With PBE, we obtain for the (110) facet of VMoNi4 (space group #12) (9.8 Å thick layer) an average DOS within approximately ±0.2 eV of the Fermi level of 1.008 states/eV per atom.
With PBE, we obtain for Ga3AsSb2 (space group #156) an average volume per atom of 28.0 Å3/atom.